{"compound": "NiRhF₆", "space_group": "R3̄", "method": "PET-OMat-S (machine-learned potential)", "lowest optical phonon at the zone centre (negative if imaginary) [cm⁻¹]": 129.1}
{"compound": "AuGaS₂", "space_group": "I4̄2m", "method": "r2SCAN+D3(BJ)", "remark": "doubtful", "hole mass (harmonic mean over directions) [m_e]": 0.643}
{"compound": "D022 VPd3", "space_group": "I4/mmm", "system": "-2% biaxial strain in the (001) plane", "method": "MACE-MPA-0 (machine-learned potential)", "remark": "without LO-TO splitting", "top optical phonon [cm⁻¹]": 206}
{"compound": "NbMoN", "space_group": "P4/nmm", "system": "+1% (001) biaxial strain", "method": "DFT (PBEsol)", "density of states within about 0.2 eV of the Fermi level [states/eV per atom]": 0.315, "energy relative to the unstrained cell [meV/atom]": 5.137, "mean in-plane stress, positive in tension [GPa]": 6.417}